Calculated properties

crystal  space group  system  method  result
CaBeAlCN  P3m1  -  r2SCAN meta-GGA  mass per unit volume 3.06 g/cm^3; E_hull (compound itself excluded from the hull) 157 meV/atom; cohesive energy per atom 5.04 eV atom⁻¹
zinc diselenite  Pbcn  (001)-oriented surface  r²SCAN+rVV10  ionization potential 6.30 eV
Ag3NbSe4  P-43m  temperature: 300  r²SCAN+rVV10  lattice thermal conductivity along [001] at room temperature obtained by solving the BTE with r2SCAN force constants 1.61 W m-1 K-1
Li3MgPd2H12  P-4m2  spin-orbit: if heavy  r2SCAN meta-GGA  ω_log (r2SCAN, with any SOC correction) 54.1 meV; clean-limit London penetration depth (r2SCAN, with any spin-orbit correction) 69 nm; intrinsic coherence length ξ0 (r²SCAN, SOC-corrected where applicable) 21 nm; relative spread of the superconducting gap over the Fermi surface (r2SCAN, with any SOC correction) 15 %; r2SCAN λ⟨ω²⟩ with spin-orbit correction where applied 9342 meV²
Li3SnGe2  Cmmm  (151)-oriented surface  r²SCAN+rVV10  work function φ 3.83 eV
CsSbS2  C2/c  -  r²SCAN+rVV10  magnetic moment 0.00 μB per atom
Li3LuAt6  C2  -  r²SCAN+rVV10  formation energy from the elements -1.18 eV atom⁻¹
InAlMoO6  Pbcn  -  r²SCANh  computed direct band gap 2.97 eV; mass per unit volume 5.80 g/cm^3; E_hull (compound itself excluded from the hull) 63 meV/atom